Calculated properties

Task: estimate the r2SCAN result for the monoclinic Cd2P3SbSn2 (001) surface [#5] (remark: may be polar).
Answer: surface energy 0.6 J/m2

Task: estimate the HSE06 result for chalcopyrite magnesium germanium phosphide.
Answer: lattice thermal conductivity along a at 300 K by the Boltzmann equation in HSE06 23.21 W/(m K), lattice thermal conductivity along b at 300 K by the Boltzmann equation in HSE06 23.21 W/(m K), lattice thermal conductivity along c at 300 K by the Boltzmann equation in HSE06 26.38 W/(m K), free path beyond which half of the heat is carried at 300 K by the Boltzmann equation in HSE06 208.5 nm, mean lattice thermal conductivity with one isotope of each element at 300 K by the Boltzmann equation in HSE06 25.61 W/(m K) and share of the heat-carrying phonons' scattering that is by four-phonon collisions at 300 K by the Boltzmann equation in HSE06 6.3 %

Task: estimate the an optimally tuned hybrid with spin-orbit coupling result for CsSrI3 [Cmcm].
Answer: calculated band gap 6.0 eV

Task: estimate the r²SCANh result for monoclinic Mg2PSb3Si2 [#5].
Answer: volume 27 Å³/atom

Task: estimate the r2SCAN result for monoclinic B4C (boron carbide) [#8].
Answer: bulk modulus 246 GPa
As measured, B4C (R-3m) has a bulk modulus of 255 GPa.

Task: estimate the r2SCAN result for MgTi4N5 [Immm].
Answer: mean ε2 of the transitions between bands from 800 to 2500 nm 20.2, mean absorption of a small sphere in water from 700 to 1350 nm 9.4 μm² per μm³ and mean absorption of a small sphere in water from 400 to 700 nm 26.4 μm² per μm³

Q: What does r2SCAN give for VAlB4 [P6/mmm]?
A: The largest atomic moment is 0.66 μB, the magnetisation is 0.00 T, the size of the spin polarisation at Fermi level is 0.00 % and the lead of parallel spins over the best other order is -20 meV per magnetic atom.

Q: What does r2SCAN give for monoclinic As4Sc8Se3 [#12]?
A: The energy of formation is -1.6 eV/atom.

Q: What does r²SCAN+rVV10, from the optical spectrum give for orthorhombic Ho2Mg [#63]?
A: The plasma energy of the free electrons is 2.81 eV.

Task: estimate the r²SCAN+rVV10 result for tetragonal GeO8Zr3 [#121].
Answer: density 6.01 g/cm³, energy above competing phases 0 meV/atom and cohesive energy 7.07 eV/atom

Q: What does r²SCAN+rVV10 give for chalcopyrite zinc silicon arsenide (temperature: 100)?
A: The lattice thermal conductivity in its best direction at 100 K by the Boltzmann equation in r2SCAN is 96.09 W/(m K), the mean lattice thermal conductivity with one isotope of each element at 100 K by the Boltzmann equation in r2SCAN is 108.79 W/(m K), the share of the heat-carrying phonons' scattering that is by four-phonon collisions at 100 K by the Boltzmann equation in r2SCAN is 2.3 %, the free path beyond which half of the heat is carried at 100 K by the Boltzmann equation in r2SCAN is 1784.7 nm, the lattice thermal conductivity along a at 100 K by the Boltzmann equation in r2SCAN is 96.09 W/(m K) and the lattice thermal conductivity along b at 100 K by the Boltzmann equation in r2SCAN is 96.09 W/(m K).

Q: What does G0W0 with spin-orbit coupling give for rhombohedral MgZrO3 (magnesium zirconate) [#148]?
A: The calculated band gap is 7.0 eV.

Task: estimate the r²SCAN+D3 result for the hexagonal Rb2Te2 (11-20) surface [#189] (remark: may be polar).
Answer: surface energy 0.3 J/m2

Q: What does r2SCAN give for LaPtGa3 [I-4m2]?
A: The energy of formation is -0.8 eV/atom.

Task: estimate the r2SCAN result for orthorhombic Cu2MnTe3 [#44].
Answer: least plasma energy over polarisations 3.61 eV, ratio of the second-greatest to the greatest of the three principal plasma energies 0.88, share of sunlight that a flat surface absorbs 53 %, transmittance of daylight through a film 10 nm thick 66 %, plasmonic quality −ε1/ε2 at 633 nm 0.00 and reflectance at 633 nm 16 %

Task: estimate the r2SCAN result for orthorhombic Ga4O9Sb2 [#55].
Answer: energy of formation -1.9 eV/atom